Q: What does HSE06 give for InGaNAs (R3m) (-3% biaxial strain in the (0001) plane)?
A: The strain energy per atom is 19.43 meV/atom and the average in-plane stress (σxx + σyy)/2 (tensile > 0) is -5.901 GPa.

Task: estimate the OFR2 result for trigonal Bi1 O6 Sb1 Sr1 (P312) (+1.5% uniaxial strain along [11-20]).
Answer: strain energy per atom 1.385 meV/atom and tension-positive uniaxial stress 2.005 GPa

Task: estimate the PET-OMAD-S (machine-learned potential) result for WAlO4 (Cmmm) (-1% biaxial strain in the (001) plane).
Answer: strain energy per atom 3.204 meV/atom and average in-plane stress (σxx + σyy)/2 (tensile > 0) -5.210 GPa

Q: What does rSCAN give for cubic dimagnesium silicide (Mg₂Si) (Fm3̄m) (-1.5% biaxial strain in the (110) plane)?
A: The strain energy per atom is 4.380 meV/atom and the average in-plane stress (σxx + σyy)/2 (tensile > 0) is -2.284 GPa.

Task: estimate the MACE-MPA-0 (machine-learned potential) result for monoclinic Co1 La2 Ni1 Rh2 (C2/m) (+1.6% uniaxial strain along [010], other dimensions held).
Answer: strain energy per atom 2.187 meV/atom and tension-positive uniaxial stress 2.404 GPa

Q: What does MACE-MPA-0 (machine-learned potential) give for hexagonal Nb3 Ta4 (P6/mmm) (-1.2% biaxial strain in the (0001) plane)?
A: The strain energy per atom is 6.152 meV/atom and the average in-plane stress (σxx + σyy)/2 (tensile > 0) is -4.555 GPa.

Task: estimate the r²SCAN+SOC result for tetragonal Pb1 Se2 Sn1 (P4/mmm) (+1.6% biaxial strain in the (001) plane, other dimensions held).
Answer: strain energy per atom 6.037 meV/atom and average in-plane stress (σxx + σyy)/2 (tensile > 0) 2.090 GPa

Task: estimate the PET-OMat-S+D3(BJ) (machine-learned potential) result for hexagonal barium dibromide (P6̄2m) (-1.5% uniaxial strain along [1-100]).
Answer: strain energy per atom 0.741 meV/atom and tension-positive uniaxial stress -0.460 GPa

Q: What does BEEF-vdW give for rhombohedral magnesium carbodiimide (MgCN₂) (R3̄m) (+1.5% shear strain between [11-20] and [1-100])?
A: The strain energy per atom is 0.416 meV/atom and the τ is 0.758 GPa.

Q: What does PET-OMat-S (machine-learned potential) give for tetragonal Mg1 Se3 Zn2 (I4̄m2) (-1% biaxial strain in the (001) plane)?
A: The strain energy per atom is 1.013 meV/atom and the average in-plane stress (σxx + σyy)/2 (tensile > 0) is -0.664 GPa.

Q: What does rVV10 give for monoclinic Br2 Cd1 F1 Tl1 (P2₁/m) (-0.5% biaxial strain in the (001) plane)?
A: The strain energy per atom is 0.158 meV/atom and the average in-plane stress (σxx + σyy)/2 (tensile > 0) is -0.190 GPa.

Q: What does EAM (force field) give for palladium (Pd) (-0.8% biaxial strain in the (110) plane)?
A: The strain energy per atom is 1.372 meV/atom and the average in-plane stress (σxx + σyy)/2 (tensile > 0) is -1.863 GPa.

Task: estimate the r²SCAN+D3(BJ) result for monoclinic strontium metavanadate (SrV₂O₆) (C2/m) (+2.4% biaxial strain in the (010) plane).
Answer: strain energy per atom 4.967 meV/atom and average in-plane stress (σxx + σyy)/2 (tensile > 0) 2.254 GPa

Task: estimate the PBEsol result for rhombohedral Al3 In2 N5 (R3m) (+2% biaxial strain in the (0001) plane, other dimensions held).
Answer: strain energy per atom 11.80 meV/atom and average in-plane stress (σxx + σyy)/2 (tensile > 0) 7.315 GPa

Task: estimate the PBEsol result for rhombohedral Al5 As6 In2 Sb1 (R3m) (-0.75% biaxial strain in the (0001) plane).
Answer: strain energy per atom 0.995 meV/atom and average in-plane stress (σxx + σyy)/2 (tensile > 0) -0.857 GPa

Q: What does PBEsol+D3(BJ) give for monoclinic Cu₂SiS₃ (+3.6% shear strain between [010] and [100])?
A: The strain energy per atom is 2.581 meV/atom and the τ is 1.361 GPa.